DFT results

crystal; space group; case; expt.; functional; remark; result
Ti2HgCl4; C2/m; substitutional Br on the Cl site (Br_Cl) (site 2 of 2), dopant: Br, 12.5%; -; r2SCAN+D3(BJ); doubtful: the cells may differ in a second way, such as a distortion that only some of them made, so their differences needn't come from the stated change; "calculated widest gap near the Fermi level 0.300 eV; calculated gap between filled and empty levels 0.300 eV"
thortveitite-type YDS; -; substitutional W on the Y site (W_Y), sublattice concentration 1/6; -; DFT-PBEsol; -; "calculated widest gap near the Fermi level 3.385 eV; calculated gap between filled and empty levels 1.166 eV"
barium metatantalate; P4/mmm; neutral O-site vacancy (V_O) (4-fold site), 36 atoms/cell; undoped BaTa2O6 (orthorhombic): band gap 4.1 eV; DD-r2SCANH; doubtful: the moment doesn't fit the electron count, so bands are partly filled on this k-mesh; "calculated widest gap near the Fermi level 2.033 eV; calculated gap between filled and empty levels 0.000 eV; net spin moment of the cell 1 μB; largest spin moment on one atom 0.151 μB"
Cd2HgS2Se; I-4m2; substitutional Te on the S site (Te_S), sublattice concentration 1/10; -; hybrid DFT (HSE06); -; "calculated widest gap near the Fermi level 1.188 eV; calculated gap between filled and empty levels 1.188 eV"
Mg4Zn3O7; R3; neutral O vacancy (site 2 of 3), 28-atom cell; -; hybrid DFT (HSE06); -; "calculated widest gap near the Fermi level 3.708 eV; calculated gap between filled and empty levels 3.708 eV"
Li2CaMgCl6; R3; -; -; M08-SO; -; "calculated widest gap near the Fermi level 9.071 eV; calculated gap between filled and empty levels 9.071 eV"
paraguanajuatite (bismuth triselenide); -; -; band gap 0.27 eV (tetradymite, 298 K); DFT (LDA); -; "calculated widest gap near the Fermi level 0.223 eV; calculated gap between filled and empty levels 0.223 eV"
Sb2Se2Te; R3m; substitutional As on the Se site (As_Se) (6-fold site), sublattice concentration 1/14; -; r2SCAN+D3(BJ)-ATM; -; "calculated widest gap near the Fermi level 0.518 eV; calculated gap between filled and empty levels 0.000 eV"